| crystal | case | functional | remark | internal electric field along the film normal (positive along the polarization) [MV/cm] |
|---|---|---|---|---|
| shorted capacitor of polar (Pca21) Hf0.5Zr0.5O2 (001) on W(110) and under Mo(110) | 8 cation planes thick, ordered alloy, bcc W and bcc Mo strained to fit the film, abrupt single-domain model, polarization counted from cubic fluorite, polarized toward the top interface | RPBE on r2SCAN+rVV10 geometries | not checked against measurements | -0.6 |
| (001)-oriented SrMoO₃/P4mm-PbTiO₃/SrMoO₃ heterostructure with MoO₂-terminated electrodes under short-circuit boundary conditions | tFE = 17 cation layers, PbO-terminated, cubic perovskite SrMoO₃ strained to the FE lattice, sharp interfaces, single domain | TASK on r2SCAN+rVV10 geometries | not checked against measurements; sensitive to the k-mesh; carriers spilled into the film in r2SCAN+rVV10, so barriers and fields reflect a pinned band edge, not the interface | -3.1 |
| short-circuited Pt(001)/PbTiO₃(001)/Pt(001) capacitor with a tetragonal P4mm film | thickness 17 cation planes, terminated by TiO₂, in-plane biaxial strain -3%, face-centered cubic platinum strained to match the ferroelectric, abrupt junctions, single-domain state | TASK on r2SCAN+rVV10 geometries | not checked against measurements | 0.3 |
| a shorted capacitor of wurtzite GaN (0001) between N-ended WN(0001) electrodes | 8 cation planes thick, NiAs-type WN strained to fit the film, abrupt single-domain model | PBEsol in Quantum ESPRESSO on r2SCAN+rVV10 geometries | not checked against measurements; an electrode reconstructed | 0.4 |